Calculated properties

B migration along the Si⁰–Si²⁺–O path at the Si(001)/SiO₂ interface (model B, entry 34, Si–Si bond length 2.34 Å, Si–O–Si bond angle 145°); HSE06; hop reaction energy (EFS − EIS): 0.460 eV
silicon atom jump along Si(0)-Si(III)-O at the interface between Si(110) and SiO₂ (model A, entry 5, with Si-Si distance 2.39 Å and Si-O-Si angle 129°); HSE06 (CP2K, on a learned potential's structure); hop reaction energy (EFS − EIS): -0.560 eV